{"compound": "Rh-Pt compound RhPt", "space_group": "R3̄m", "system": "(101̄1) slab, slab thickness = 4.7 Å", "method": "GGA-PBEsol", "vacuum work function [eV]": 5.54}
{"compound": "CrCo2Zn2", "space_group": "I4/mmm", "system": "neutral Co-on-Cr antisite, 25-atom cell", "method": "r²SCAN", "avg. 1NN radial relaxation around the defect (+ outward, − inward) [Å]": -0.031, "maximum host-atom displacement Δr_max [Å]": 0.072}